Simulation summary

| Formula | Symmetry | Case | Functional | Mean isomer shift δ with respect to metallic iridium [mm/s] |
|---|---|---|---|---|
| Ir5CoTi6 | Cmmm | 193Ir Mössbauer spectrum | DFT-r2SCAN | 1.54 |
| Ir3MgBa4O12 | R-3m | 193Ir Mössbauer spectrum | DFT-r2SCAN | -0.31 |
| GaIr3 | I4/mmm | 193Ir Mössbauer spectrum | DFT-r2SCAN | -0.36 |
| AuIr2CoLa6 | R3 | 193Ir Mössbauer spectrum | DFT-r2SCAN | 3.55 |
| Ir4Rh3Co2 | C2/m | 193Ir Mössbauer spectrum | DFT-r2SCAN | 0.49 |
| AgIr3Sc4 | R-3m | 193Ir Mössbauer spectrum | DFT-r2SCAN | 1.55 |
| ScIr2Si4 | Pnma | 193Ir Mössbauer spectrum | DFT-r2SCAN | 0.92 |
| Ir3Ni2Co3 | C2/m | 193Ir Mössbauer spectrum | DFT-r2SCAN | 0.67 |